{"compound": "amorphous InGaZnO4", "system": "O atom (bonded to 1 In, 1 Ga and 1 Zn; 3.93 Å from the defect) at an O vacancy holding one H (charge +1; as H on metal; the missing O was bonded to 3 In and 1 Zn; nearest metals Zn at 1.8 Å, In at 2.1 Å, In at 2.4 Å, In at 2.5 Å and Ga at 3.6 Å)", "method": "r2SCAN meta-GGA", "remark": "such values missed their lab check; a learned potential made the glass", "¹⁷O NMR quadrupolar coupling parameter C_Q [MHz]": 4.45, "ηQ": 0.43}